Calculated properties

compound	space group	case	method	WF [eV]
Sc-Pt-Pd compound Sc2PtPd	-	(110) slab, approximately 9 Å thick, with Li on the outermost Pd sites	DFT (PBEsol)	3.64
Ca-Cu-Al compound CaCu2Al	R3m	(11-20)-oriented surface, t_film = 4.2 Å	rev-vdW-DF2	3.86